| Crystal | Symmetry | measured | Functional | Result |
|---|---|---|---|---|
| InNbF8 | P-1 | - | optB86b-vdW | density 3.60 g/cm³; energy above competing phases 13 meV/atom |
| ordered W0.25Mo0.75N | #186 | - | GGA-PBEsol | density 11.11 g/cm³; energy above competing phases 36 meV/atom; states at Fermi level 0.38 per eV per atom |
| Mn5O8 | #166 | Mn5O8 (phase not stated): density 4.85 g/cm³ (293 K) | r²SCAN+U | density 4.81 g/cm³; energy above competing phases 4 meV/atom |
| Al3ZnCu2PS5 | #81 | - | r²SCAN | density 3.40 g/cm³; energy above competing phases 8 meV/atom; cohesive energy 4.11 eV/atom |
| Tl2ZnO2 | C2/c | - | r²SCAN | density 8.31 g/cm³; cohesive energy 3.19 eV/atom |
| Ca8As2S5 | #36 | - | r²SCAN | density 2.79 g/cm³; energy above competing phases 36 meV/atom; cohesive energy 4.54 eV/atom |
| KTlZnB2O5 | P-1 | - | r²SCAN | density 4.52 g/cm³; energy above competing phases 32 meV/atom; cohesive energy 5.18 eV/atom |
| BiCu6Ca6P5 | #189 | - | r²SCANh | density 4.67 g/cm³; energy above competing phases 29 meV/atom |
| Sn4ZnPt9Sc5 | #82 | - | r²SCAN | density 12.25 g/cm³; energy above competing phases 86 meV/atom; cohesive energy 5.49 eV/atom; states at Fermi level 0.43 per eV per atom |
| ordered LaIn0.5Al0.5O3 | #36 | - | r²SCAN+rVV10 | density 5.98 g/cm³; energy above competing phases 171 meV/atom; cohesive energy 6.30 eV/atom |
| Zn2As2O7 | P21/c | - | r²SCAN | density 4.88 g/cm³; energy above competing phases 4 meV/atom; cohesive energy 4.07 eV/atom |
| Sc7ZrV7O29(CO3) | Cm | - | HSE | density 3.84 g/cm³ |
| Zr11N12 | P-31m | - | r²SCAN | density 6.58 g/cm³; energy above competing phases 296 meV/atom; cohesive energy 6.83 eV/atom; states at Fermi level 0.20 per eV per atom |
| Ti8Rb3O8N4 | #155 | - | r²SCAN | density 4.79 g/cm³; energy above competing phases 42 meV/atom; cohesive energy 6.03 eV/atom; states at Fermi level 0.30 per eV per atom |
| In4Zn5As4Te5 | #44 | - | r²SCAN+rVV10 | density 5.65 g/cm³; cohesive energy 2.88 eV/atom |
| Sn2NaSb2 | #166 | - | r²SCAN | density 5.41 g/cm³; energy above competing phases 14 meV/atom; cohesive energy 2.73 eV/atom; states at Fermi level 0.45 per eV per atom |